At the DFT (r2SCAN) level, BLi₃O₈P₂ (space group P1̄) shows an rms atomic displacement of lithium per Cartesian direction at 298 K of 0.127 Å, an rms atomic displacement of boron per Cartesian direction at 298 K of 0.078 Å, an rms atomic displacement of phosphorus per Cartesian direction at 298 K of 0.072 Å and an rms atomic displacement of oxygen per Cartesian direction at 298 K of 0.093 Å. At the DFT (r2SCAN) level, BaCuF₅ (space group Immm) shows an rms atomic displacement of barium per Cartesian direction at 298 K of 0.108 Å, an rms atomic displacement of copper per Cartesian direction at 298 K of 0.099 Å and an rms atomic displacement of fluorine per Cartesian direction at 298 K of 0.137 Å. According to r²SCAN+U, Ba₃CoO₆Sc (space group R3̄c) has an rms atomic displacement of barium per Cartesian direction at 298 K of 0.076 Å, an rms atomic displacement of cobalt per Cartesian direction at 298 K of 0.060 Å, an rms atomic displacement of scandium per Cartesian direction at 298 K of 0.064 Å and an rms atomic displacement of oxygen per Cartesian direction at 298 K of 0.080 Å. According to r²SCAN+rVV10, ordered HfSe₁.₅S₀.₅ (space group P3̄m1) has an rms atomic displacement of hafnium per Cartesian direction at 298 K of 0.095 Å, an rms atomic displacement of selenium per Cartesian direction at 298 K of 0.091 Å and an rms atomic displacement of sulfur per Cartesian direction at 298 K of 0.092 Å.